| Crystal | Space group | Case | Method | Remark | Result |
|---|---|---|---|---|---|
| 4H-silicon carbide | P6₃mc, no. 186 | B at the Si position neighboring Sc at the Si position, 4H polytype, charge -1, spin 1/2, on the hexagonal site of Si and the quasi-cubic site of Si, about Cs symmetry, nucleus: Si with 4 C at 1.87 to 1.90 Å, 1.88 Å from the atom with the most spin, mean of 2 alike | HSE06 | - | spin density integrated over the atom's Voronoi cell 0.002 electrons; s-projected spin magnetization within the atom's PAW sphere -0.003 electrons; PAW-sphere p spin population of the atom -0.008 electrons; atomic d spin population ρd (PAW sphere) 0.009 electrons |
| monoclinic HfO2 | P21/c | Nb on Hf's site, charge 0, spin 1/2, about C1 symmetry, nucleus: Hf with 7 O at 2.05 to 2.24 Å, 3.4 Å from the atom with the most spin | PBEsol on HSE06 geometries | - | spin density integrated over the atom's Voronoi cell 0.011 electrons |
| diamond cubic Si | Fd-3m | Au on Si's site next to Te on Si's site, charge +1, spin 1, about C3v symmetry, nucleus: Si with 4 Si at 2.34 to 2.36 Å, 3.86 Å from the atom with the most spin, mean of 6 alike | r2SCAN on HSE06 geometries | the ground state is unsure | spin density integrated over the atom's Voronoi cell 0.039 electrons |